Computed values

- A15 Nb<sub>3</sub>Ir: mBEEF DOS within ~0.4 eV of E<sub>F</sub> 0.716 states/eV per atom